compound	system	functional	remark	log10[uptake rate on Ru(0001) / uptake rate on SiOCH] at 250 °C	log10[uptake rate on Ru(0001) / uptake rate on SiOCH] at 350 °C
bare Ru(0001) vs. methylated a-SiO2 as a SiOCH model (2.8 nm⁻² Si-CH3, 1.4 nm⁻² OH)	initial uptake of (2,4-dimethylpentadienyl)(ethylcyclopentadienyl)ruthenium after the inhibitor bis(dimethylamino)dimethylsilane (100 Pa; a layer with a one-molecule gap in each cell wherever it stays, which leaves SiOCH with none), precursor at 10 Pa	transition-state theory on rev-vdW-DF2//r2SCAN+rVV10 (no better than guessing on published processes)	this method missed its lab check on sticking probabilities; first steps on ideal surfaces, not a film's selectivity; one patch of a glass that a learned potential made; the slab may have a lower form; this approach missed its lab check on selectivity; uptake on Ru(0001) may be too high; uptake on SiOCH may be too low	10.9	9.6